Calculated properties

r²SCAN gives ThCr2Si2-type ScCo2Si2 a root-mean-square Fermi velocity of 4.60 10⁵ m/s.
r²SCAN predicts that ZrNi5 (space group P63mc) has a root-mean-square Fermi velocity of 2.31 10⁵ m/s, a plasma frequency along a of 2.57 eV, a plasma frequency along b of 2.57 eV and a plasma frequency along c of 1.67 eV.
r²SCAN gives WRu2Ir (space group Cmcm) a root-mean-square Fermi velocity of 4.31 10⁵ m/s, a plasma frequency along a of 4.75 eV, a plasma frequency along b of 4.75 eV and a plasma frequency along c of 4.84 eV.
r²SCAN predicts that intermetallic TiVAl2 (space group #139) has a root-mean-square Fermi velocity of 4.26 10⁵ m/s, a plasma frequency along a of 3.71 eV, a plasma frequency along b of 3.71 eV and a plasma frequency along c of 3.84 eV.
r²SCAN predicts that intermetallic Ta2FeOsAl2 (space group #123) has a root-mean-square Fermi velocity of 3.96 10⁵ m/s, a plasma frequency along a of 4.58 eV, a plasma frequency along b of 4.58 eV and a plasma frequency along c of 2.97 eV.
r²SCAN gives YNi (space group Cmcm) a root-mean-square Fermi velocity of 4.44 10⁵ m/s, a plasma frequency along a of 4.39 eV, a plasma frequency along b of 3.24 eV and a plasma frequency along c of 5.22 eV.
r²SCAN predicts that CrB-type ZrNi has a root-mean-square Fermi velocity of 4.25 10⁵ m/s, a plasma frequency along a of 4.18 eV, a plasma frequency along b of 3.53 eV and a plasma frequency along c of 3.30 eV.
r²SCAN predicts that ScTi2W2NiCu3 (space group #107) has a root-mean-square Fermi velocity of 3.47 10⁵ m/s.
r²SCAN predicts that intermetallic Ta2Co3Al (space group #194) has a root-mean-square Fermi velocity of 2.38 10⁵ m/s, a plasma frequency along a of 2.96 eV, a plasma frequency along b of 2.96 eV and a plasma frequency along c of 2.59 eV.
r²SCAN predicts that intermetallic NpAl3 (space group #221) has a root-mean-square Fermi velocity of 4.49 10⁵ m/s, a plasma frequency along a of 3.63 eV, a plasma frequency along b of 3.63 eV and a plasma frequency along c of 3.63 eV.
r²SCAN gives intermetallic ZrMnAl (space group #74) a root-mean-square Fermi velocity of 3.23 10⁵ m/s, a plasma frequency along a of 3.70 eV, a plasma frequency along b of 2.86 eV and a plasma frequency along c of 3.25 eV.
r²SCAN gives ruthenium silicide (Ru3Si4) (space group #98) a root-mean-square Fermi velocity of 2.24 10⁵ m/s, a plasma frequency along a of 2.25 eV, a plasma frequency along b of 2.25 eV and a plasma frequency along c of 2.03 eV.